Calculations on a neutral Sn vacancy in Ag3CuCo2Sn2 in R-3m (32-atom cell, from the pure elements) with DFT (r2SCAN) (remark: doubtful) yield an E_f of 1.36 eV.
With SevenNet-0 (machine-learned potential), we obtain for a neutral P vacancy (V_P) in gallium phosphide in R-3m (supercell size: 28 atoms, chemical potential limit: P-rich) an E_f of 1.68 eV.
Calculations on a neutral Cu vacancy (V_Cu) (next to 8 Al and 3 Ru) in Al6 Co1 Cu2 Ru1 in P3m1 (40-atom supercell, elemental reference states) with hybrid DFT (HSE06) (remark: doubtful: it includes the strain energy of another functional's geometry) yield an E_f of 1.52 eV.
Calculations on a neutral Sb vacancy (V_Sb) in Ca1 Cu1 Sb1 in P6_3/mmc (24-atom supercell, elemental reference states) with DFT (r2SCAN) yield an E_f of 3.79 eV.
With MS-B86bl, we obtain for a neutral Te-on-Pb antisite in Pb2CdSeTe2 in P-3m1 (24-atom cell, from the pure elements) (remark: doubtful: it includes the strain energy of another functional's geometry) an E_f of 1.25 eV.
Calculations on a neutral Si antisite on the W site (Si_W) in Ge3 Mo1 Si1 W1 in Amm2 (36-atom supercell, elemental reference states) with r2SCAN+SOC (remark: doubtful: it includes the strain energy of another functional's geometry) yield an E_f of 4.43 eV.
With rVV10, we obtain for a neutral Te vacancy (site 1 of 3) in Sb2SSeTe in P1 (30-atom cell, from the pure elements) (remark: doubtful: it relaxed to a cell whose proportions differ from the given one's by over 8%) an E_f of 1.11 eV.
With DFT (LDA), we obtain for a neutral Ga vacancy (V_Ga) (site 6 of 7) in As2 Ga7 In1 Sb6 in P1 (32-atom supercell, elemental reference states) (remark: doubtful: it includes the strain energy of another functional's geometry) an E_f of 2.59 eV.
With DFT (r2SCAN), we obtain for a neutral H interstitial (H_i) in Al3 Au4 in I4/mmm (35-atom supercell, elemental reference states) an E_f of 1.02 eV.
With DFT-PBEsol, we obtain for a neutral Y vacancy (V_Y) in Al3 Ge1 Pt4 Y2 in P-4m2 (30-atom supercell, elemental reference states) an E_f of 4.14 eV.
Calculations on a neutral Ta vacancy (V_Ta) (next to 4 Pd, 6 Ta and 4 W) in Pd1 Ta5 W4 in P4/mmm (40-atom supercell, elemental reference states) with r2SCAN+SOC (remark: doubtful: it includes the strain energy of another functional's geometry) yield an E_f of 2.48 eV.
With N12, we obtain for a neutral Mo vacancy in CaMo2Ge2C in P4/mmm (24-atom cell, from the pure elements) (remark: doubtful: it includes the strain energy of another functional's geometry) an E_f of 3.29 eV.
Calculations on a neutral Ga vacancy (V_Ga) (next to 2 P and 2 Sb) in Ga8 P5 Sb3 in R3 (32-atom supercell, elemental reference states) with r2SCAN+SOC (remark: doubtful: it includes the strain energy of another functional's geometry) yield an E_f of 2.08 eV.
With hybrid DFT (HSE06), we obtain for a neutral Zr vacancy (V_Zr) in Y1 Zn4 Zr1 in F-43m (24-atom supercell, elemental reference states) (remark: doubtful: it includes the strain energy of another functional's geometry) an E_f of 0.55 eV.
Calculations on a neutral Mg antisite on the Sc site (Mg_Sc) in Mg1 Sc1 Zr2 in Pmm2 (32-atom supercell, elemental reference states) with DFT (r2SCAN) yield an E_f of 0.19 eV.
Calculations on a neutral Gd vacancy in GdBiO3 in Cm (30-atom cell, from the pure elements) with DFT (r2SCAN) yield an E_f of 11.92 eV.